compound & symmetry & case & theory & result & experiment \\
\hline
monoclinic Ba2Cu2STeSe & Cm, no. 8 & (001)-plane biaxial strain: +2%, cell clamped out of plane & M06-2X & calculated direct gap E_g,dir 4.185 eV & - \\
tetragonal Fe2Pd3Au & P4/mmm, no. 123 & - & PBEsol & ΔE_f -0.06 eV per atom & - \\
monoclinic Cu2SnSTeSe & P21, no. 4 & - & PBE0-1/3+SOC & calculated energy band gap 1.80 eV & - \\
SiSSe & C2/m & at 3 GPa & HSE06+D3 & cell length a 10.80 Å; unit cell dimension b 5.588 Å; cell parameter along the c axis 5.288 Å; ρ 3.316 g/cm^3; average nearest-neighbour interatomic distance 2.164 Å; minimum first-shell distance around Si 2.118 Å & SiSSe (phase not stated) at ambient pressure: density = 2.67 g/cm³ (orthorhombic, shock-synthesised, X-ray density) \\
monoclinic Au2Cu2In & C2/m, no. 12 & - & rMS-RPBEl & ΔE_f -0.10 eV per atom & - \\
cubic CaYAgIn & F-43m, no. 216 & - & M06-SX & calculated energy band gap 0.00 eV & - \\
B2 LuZn & Pm-3m, no. 221 & - & HISS & calculated energy band gap 0.00 eV & - \\
Al3GaN2As2 & Cmm2 & - & PBEsol & density of states within about 0.4 eV of the Fermi energy 0.176 states/eV per atom & - \\